We ran rev-vdW-DF2 on the band of the O-H stretch of OH bonded to Hf (the highest in wavenumber of 3 such; one mode per cell) at the reacting site before the step Hf-O-H* + ZnEt2 → Hf-O-ZnEt* + C2H6 (earlier: HfCl4 binds at O-H and loses Cl as HCl, then H2O replaces the grafted group's Cl with OH, releasing HCl (three times)) on α-cristobalite SiO2(101) with 4.9 single silanols per nm² (1.6 nm² cell) (remark: such values missed their lab check in r2SCAN+rVV10) and found that its harmonic frequency is 3804 cm⁻¹.